First-principles data

When Dy2Pd2In (P4/mbm) is calculated with r2SCAN meta-GGA (remark: metallic, and in good metals electrons carry most of the heat), the electronic thermal conductivity by Wiedemann Franz at 300 K is 21 W/(m K), the bulk over shear modulus is 2.59, the longitudinal sound speed is 3.79 km/s, the transverse sound speed is 1.91 km/s, the mean sound speed is 2.14 km/s, the Debye temperature is 229 K and the minimum lattice thermal conductivity is 0.54 W/(m K). When MoO<sub>5</sub>As (P4/n, no. 85) is calculated with r2SCAN+U+rVV10, the electron mass (in the ab plane) is 9.3 m_e and the electron mass (along c) is 3.2 m_e. When Zn<sub>2</sub>NiZr (Cmcm, no. 63) is calculated with r2SCAN meta-GGA, the mean Bader charge (Zr) is 1.49 e, the mean Bader charge (Ni) is -0.90 e and the mean Bader charge (Zn) is -0.30 e. When C<sub>26</sub>H<sub>32</sub>N<sub>6</sub>NiO<sub>8</sub> (P-1, no. 2) is calculated with r2SCAN+rVV10, the net moment is 0.03 μB per atom. We ran r2SCAN meta-GGA on IrLa<sub>2</sub>B<sub>10</sub> (Pbam, no. 55) and found that its electrons per atom (filled shells, B 2p) is 2.4 and its band centre from the Fermi level (filled shells, B 2p) is -5.02 eV. When Zn<sub>2</sub>PdCa<sub>2</sub> (C2/c, no. 15) is calculated with r2SCAN meta-GGA, the absorption of a small sphere in water (400 to 700 nm) is 34 μm²/μm³ and the absorption of a small sphere in water (700 to 1350 nm) is 4.5 μm²/μm³. We ran r2SCAN meta-GGA on LaCr2Si2C (P4/mmm) and found that its quadrupole coupling size (Cr) is 15.5 MHz, its highest NQR line (Cr) is 7.75 MHz, its field gradient Vzz (Si) is 2.66 ×10²¹ V/m², its field gradient's asymmetry (Si) is 0.00, its field gradient Vzz (C) is 2.27 ×10²¹ V/m² and its field gradient's asymmetry (C) is 0.00. When CuIr<sub>2</sub>Ru (P4/mmm, no. 123) is calculated with r2SCAN meta-GGA, the permittivity at 633 nm (ε1) is -18 and the permittivity at 633 nm (ε2) is 35.